hydroxylated monoclinic ZrO2 (-111) facet with 4.5 μ-OH groups per nm², surface Zr atom (bonded to 6 O, and to N of the adsorbate; 1.3 Å below the adsorbate-free surface's top heavy atom) beside intact adsorbed benzotriazole, surface coverage 0.75 nm⁻²; HSE06 ΔSCF on r2SCAN+rVV10 geometries (remark: its lab check passed, but had no case like this; at best metastable, as a reacted form is lower; a bond of the surface opens; less sure for a transition metal in a compound); ΔBE(Zr 3d5/2) vs. the substrate peak 0.26 eV
α-cristobalite SiO2(101) surface with 4.9 single silanol groups per nm², Zr atom (in C9H17N2O3Zr; bonded to 2 N and 5 C, and to O of the surface) of the adsorbed product of the step O-Zr(C5H5)(NMe2)2* + O3 → O-Zr(C5H5)(NMe2)(NMeCH2-OOOH)* (earlier: ZrCp(NMe2)3 binds at O-H and loses NMe2 as HNMe2), surface coverage 0.61 nm⁻²; PBEsol ΔSCF on r2SCAN+rVV10 geometries (remark: not checked against measurements; the product may have lower forms; less sure for a transition metal in a compound); ΔE_B(Zr 3d5/2) referenced to Zr bonded to 3 N and 5 C in gas-phase CpZr(NMe2)3 1.17 eV
2×1-reconstructed Si(100) slab with both atoms of every dimer singly F-terminated, Zr atom (bonded to 3 N and 5 C, and to F of the surface) of intact adsorbed ZrCp(NMe2)3, surface coverage 0.85 nm⁻²; r2SCAN ΔSCF on r2SCAN+rVV10 geometries (remark: not checked against measurements; at best metastable, as a reacted form is lower; less sure for a transition metal in a compound); ΔE_B(Zr 3d5/2) referenced to Zr bonded to 3 N and 5 C in gas-phase CpZr(NMe2)3 1.33 eV; initial-state part of the Zr 3d5/2 shift (relative to Zr bonded to 3 N and 5 C in gaseous ZrCp(NMe2)3) 2.40 eV; final-state (screening) part of the Zr 3d5/2 shift (relative to Zr bonded to 3 N and 5 C in gaseous ZrCp(NMe2)3) -1.07 eV
(-111)-oriented monoclinic HfO2 after surface hydroxylation (2.3 × 10¹⁴ terminal and 2.3 × 10¹⁴ bridging OH groups/cm²), Zr atom (in C9H17N2Zr; bonded to 2 N and 5 C, and to 2 O of the surface) of the adsorbed product of the step O-H* + ZrCp(NMe2)3 → O-Zr(C5H5)(NMe2)2* + HNMe2, surface coverage 0.76 nm⁻²; r2SCAN ΔSCF on r2SCAN+rVV10 geometries (remark: not checked against measurements; the product may have lower forms; less sure for a transition metal in a compound); ΔE_B(Zr 3d5/2) referenced to Zr bonded to 3 N and 5 C in gas-phase CpZr(NMe2)3 0.64 eV; initial-state part of the Zr 3d5/2 shift (relative to Zr bonded to 3 N and 5 C in gaseous ZrCp(NMe2)3) 1.56 eV; final-state (screening) part of the Zr 3d5/2 shift (relative to Zr bonded to 3 N and 5 C in gaseous ZrCp(NMe2)3) -0.92 eV
amorphous Ta2O5 with 4.7 OH per nm², Zr atom (in C7H12NOZr; bonded to O, N and 5 C, and to O of the surface) of the adsorbed product of the step O-Zr(C5H5)(NMe2)2* + H2O → O-Zr(C5H5)(NMe2)(OH)* + HNMe2 (earlier: ZrCp(NMe2)3 binds at O-H and loses NMe2 as HNMe2), coverage 0.79 per nm²; r2SCAN ΔSCF on r2SCAN+rVV10 geometries (remark: not checked against measurements; one small patch, and a learned potential made the glass; the surface is metastable, as it has a lower form; the product may have lower forms; less sure for a transition metal in a compound); ΔE_B(Zr 3d5/2) referenced to Zr bonded to 3 N and 5 C in gas-phase CpZr(NMe2)3 0.40 eV; initial-state part of the Zr 3d5/2 shift (relative to Zr bonded to 3 N and 5 C in gaseous ZrCp(NMe2)3) 0.95 eV; final-state (screening) part of the Zr 3d5/2 shift (relative to Zr bonded to 3 N and 5 C in gaseous ZrCp(NMe2)3) -0.55 eV